compound & space group & case & functional & remark & result \\
\hline
BaSrLaRuO6 & R3 & -4.5% biaxial strain in the (0001) plane, other dimensions held & HSE06@PBE & - & calculated energy gap 2.18 eV \\
fluoroperovskite cesium calcium fluoride & - & -2% equibiaxial strain in (001) & MACE-MPA-0+D3(BJ) (machine-learned potential) & - & cell volume per atom 18.4 Å³/atom \\
rhombohedral double perovskite TaBiBa$_2$O$_6$ & - & - & DFT-PBEsol & doubtful & hole conductivity effective mass (directional harmonic mean) 0.413 m0 \\
HfGeSiN$_4$ & No. 8 & -2.4% equibiaxial strain in (001) & DFT-PBE & - & calculated E$_g$ (direct) 1.692 eV \\
Ti$_2$ZrN$_3$ & No. 164 & - & PET-OMat-S (machine-learned potential) & - & cell volume per atom 10.5 Å³/atom \\
SbZn3 & Pm-3m & on the lattice of TiZn3 & PET-OMAD-S (machine-learned potential) & - & G$_H$ 23.63 GPa; E$_{Hill}$ 68.15 GPa; C$_{11}$ 229.3 GPa; C$_{12}$ 178.1 GPa; C$_{44}$ 22.41 GPa; Poisson's ratio (Voigt–Reuss–Hill average) 0.442 \\
Al$_5$Ti$_3$ & No. 47 & - & DFT-PBEsol & - & density of states N(E) averaged over approximately E$_F$ ± 0.2 eV 0.589 states/eV per atom \\
cubic LAO & No. 221 & -3% equibiaxial strain in (110) & DFT-PBEsol & - & strain energy per atom 30.49 meV per atom; average of the two in-plane principal stresses (tension taken as positive) -15.68 GPa \\
PbK$_4$Te$_3$ & No. 140 & - & DFT (r2SCAN) & - & ΔH$_f$ -0.96 eV/atom \\
PtSSe & P3m1 & P3m1 order with 38% unlike pairs & PBE+D3(BJ) & - & cell volume per atom 18.4 Å³/atom \\
InGaAlN3 & Cm & +1% uniaxial strain along [100] & DFT-PBE & - & strain energy per atom 0.827 meV per atom; σ$_{uniaxial}$ (tensile > 0) 2.179 GPa \\
Mg3GaN & Pm-3m & - & RPBE & - & cell volume per atom 16.4 Å³/atom \\